MgNi4Al6SiO16 (space group I-42d); r2SCAN meta-GGA; highest magnetic moment on any atom: 1.62 μ_B; net magnetization: 0.00 T; lowest energy among non-FM spin configurations, referenced to FM: -5.3 meV per magnetic atom
orthorhombic Ge3S5 (space group C222_1); r2SCAN+rVV10; formation energy: -0.4 eV per atom